First-principles data

hexagonal barium aluminate (P63, hexagonal), native aluminum interstitial (Al_i), at the chemical potential limit most favorable to the defect
functional: r2SCAN with HSE06 band edges
remark: further charges may be stable
defect formation energy at mid-gap: -1.05 eV